Computed values

compound & symmetry & system & functional & remark & result \\
\hline
V_O + N near the interface of a-HfO2 on a-In2O3 & - & distance from interface 1 into the amorphous HfO2: 1.0 Å & hybrid DFT (HSE06) & one site in one model; a lower structure may be missing; the defect moves or rebonds away from this site; includes a wider rearrangement of the stack; not checked against measurements & binding energy (positive if bound) relative to a free N atom (Fermi level at the VBM of amorphous In2O3) 7.51 eV; binding energy (positive if bound) relative to a free N atom (Fermi level at mid-gap of amorphous In2O3) 4.45 eV \\
MgZn7Se8 & F-43m & interstitial Fe, an ordered alloy & hybrid DFT (HSE06) & a lower state may be missing; this method missed its lab check on levels & emission width at 300 K (hole capture at charge +1) 0.44 eV \\